Computed values

At the DFT-PBE level, Ba1 O4 Sn2 Sr1 in #4 (remark: doubtful: it includes the strain energy of another functional's geometry) shows an energy of mixing from BaSnO2 and SrSnO2 in the P21/c structure of 14.34 meV/atom.